Simulation summary

When LaMn2SiN (Cmcm) (-0.75% uniaxial strain along [100]) is calculated with HSE06 hybrid DFT (remark: doubtful: the gap is so narrow that the bands may be crossed or inverted), the theoretical band gap is 0.1 eV. When AgSbSe (Pnma, no. 62) is calculated with GGA-PBEsol, the theoretical band gap is 0.0 eV. We ran r2SCAN+SOC on MoTi₄GeSi₂ (Imm2, no. 44) (+2.4% biaxial strain in (001), no Poisson relaxation) and found that its theoretical band gap is 0.0 eV. We ran HSE06 hybrid DFT on ScGaB2O6 (R-3) and found that its theoretical band gap is 6.5 eV.